N2 Y3 [No. 166] by r²SCAN+rVV10 with HSE06's edges => Schottky barrier for electrons against GaN(10−10) by r2SCAN+rVV10 with HSE06's edges 1.00 eV, Schottky barrier for holes against GaN(10−10) by r2SCAN+rVV10 with HSE06's edges 2.25 eV
rhombohedral KLuS$_2$ (10$\bar{1}$1)/rhombohedral GeSb$_2$Te$_4$ (0001) junction by r²SCAN+rVV10 with HSE06 band edges => valence offset (film less substrate) -0.903 eV, conduction offset (film less substrate) 2.15 eV
As2 Hf1 Mn2 Na2 O2 [No. 139] by r²SCAN => density 5.85 g/cm³, cohesive energy 4.60 eV/atom
In3 O6 Sn1 [No. 146] by r²SCAN => magnetic moment 0.00 μB per atom